Calculated properties

Calculations on ScCo2Ge in Fm-3m with r²SCAN yield an average Bader charge of Sc of 1.42 e, an average Bader charge of Co of -0.46 e and an average Bader charge of Ge of -0.50 e.

Calculations on Y$_{6}$Au$_{5}$Zn in Cmmm, orthorhombic with r²SCAN yield an absorptive part of the interband relative permittivity at 0.5 eV of 78, an absorptive part of the interband relative permittivity at 0.75 eV of 53, an absorptive part of the interband relative permittivity at 1 eV of 30, an absorptive part of the interband relative permittivity at 1.25 eV of 14, an absorptive part of the interband relative permittivity at 1.5 eV of 9.1 and an absorptive part of the interband relative permittivity at 2 eV of 8.0.